Computed values

| Formula | System | Method | ⟨S²⟩ value at R = 0.3 Å | ⟨S²⟩ value at R = 0.35 Å | ⟨S²⟩ value at R = 0.4 Å | ⟨S²⟩ value at R = 0.45 Å | ⟨S²⟩ value at R = 0.5 Å | ⟨S²⟩ value at R = 0.6 Å |
|---|---|---|---|---|---|---|---|---|
| neutral Se atom interacting with a neutral Te atom in vacuum | lowest unrestricted SCF solution located | scalar-relativistic r²SCAN | 2.02 | 1.00 | 1.00 | 6.01 | 6.01 | 6.01 |